{"formula": "melt-quenched amorphous InGaZnO4 (quench rate 270 K/ps)", "case": "Zn atom (neighbours O at 1.87, 1.90 and 1.93 Å; nearest metal In at 2.99 Å; 1.94 Å from the defect) at an O vacancy (charge +2; the missing O was bonded to 1 In and 3 Zn; nearest metals Zn at 1.9 Å, Zn at 2.1 Å, In at 2.6 Å, Zn at 2.9 Å and Ga at 3.3 Å)", "xc": "LAK on r2SCAN geometries", "remark": "such values missed their lab check; a learned potential made the glass; includes a lasting rearrangement of the glass", "⁶⁷Zn C_Q [MHz]": 50.1, "η_Q": 0.24}
{"formula": "In-Ga-Zn oxide (amorphous, 1:1:2 metal atomic ratio)", "case": "Zn atom (bonded to 4 O; 2.92 Å from the defect) at interstitial H (charge -1; as H on metal; nearest metals In at 1.8 Å, In at 1.9 Å, Zn at 2.2 Å, Zn at 2.9 Å and Zn at 3.2 Å)", "xc": "LAK on r2SCAN geometries", "remark": "such values missed their lab check; a learned potential made the glass; usually not the lowest form at this charge; includes a lasting rearrangement of the glass", "⁶⁷Zn C_Q [MHz]": 22.9}
{"formula": "indium zinc oxide (amorphous, 1 In per 3 Zn)", "case": "Zn atom (bonded to 4 O; 3.35 Å from the defect) (the lower in coupling of 2 such) at an O vacancy holding one H (charge +1; as H on metal; the missing O was bonded to 4 Zn; nearest metals Zn at 1.7 Å, Zn at 2.0 Å, Zn at 2.4 Å, Zn at 2.6 Å and Zn at 3.4 Å)", "xc": "r2SCAN", "remark": "such values missed their lab check; a learned potential made the glass; includes a lasting rearrangement of the glass", "⁶⁷Zn C_Q [MHz]": 12.2, "η_Q": 0.44}
{"formula": "In-Ga-Zn oxide (amorphous, 2:1:1 metal atomic ratio)", "case": "Zn atom (bonded to 4 O; 3.96 Å from the defect) at interstitial H (charge +1; as a hydroxyl; nearest metals In at 2.6 Å, Ga at 2.6 Å, In at 2.6 Å, Ga at 2.6 Å and In at 2.9 Å)", "xc": "r2SCAN", "remark": "such values missed their lab check; a learned potential made the glass; includes a lasting rearrangement of the glass", "⁶⁷Zn C_Q [MHz]": 28.7, "η_Q": 0.81}
{"formula": "In-Ga-Zn oxide (amorphous, 1:3:2 metal atomic ratio)", "case": "Zn atom (bonded to 4 O at 1.92 to 1.99 Å), sample 7, generated by quenching, no defect introduced", "xc": "r2SCAN with semicore states", "remark": "such values missed their lab check; a learned potential made the glass", "⁶⁷Zn C_Q [MHz]": 9.8}
{"formula": "amorphous In-Ga-Zn oxide (In:Ga:Zn = 1:1:4)", "case": "Zn atom (bonded to 4 O; 3.19 Å from the defect) at interstitial H (charge -1; as a hydroxyl; nearest metals Ga at 2.5 Å, In at 2.5 Å, In at 2.6 Å, In at 2.7 Å and Zn at 2.8 Å)", "xc": "HSE06 on r2SCAN geometries", "remark": "such values missed their lab check; a learned potential made the glass; it may ionize in a larger cell; metals trap two of the electrons, and in HSE06 such forms are almost never as stable as charge +1; includes a lasting rearrangement of the glass", "⁶⁷Zn C_Q [MHz]": 25.1}
{"formula": "In-Ga-Zn oxide (amorphous, 1:3:6 metal atomic ratio)", "case": "Zn atom (bonded to 3 O; to 4 O without the defect; 2.52 Å from the defect) at an O vacancy (charge 0; the missing O was bonded to 1 Ga and 3 Zn; nearest metals Ga at 1.6 Å, Zn at 1.6 Å, Zn at 1.9 Å, Zn at 2.5 Å and Zn at 3.3 Å)", "xc": "r2SCAN", "remark": "such values missed their lab check; a learned potential made the glass", "⁶⁷Zn C_Q [MHz]": 48.9, "η_Q": 0.02}
{"formula": "In-Ga-Zn oxide (amorphous, 5:1:6 metal atomic ratio)", "case": "Zn atom (bonded to 4 O at 1.93 to 2.25 Å), sample 2, generated by quenching, no defect introduced", "xc": "r2SCAN with semicore states", "remark": "such values missed their lab check; a learned potential made the glass", "⁶⁷Zn C_Q [MHz]": 27.1}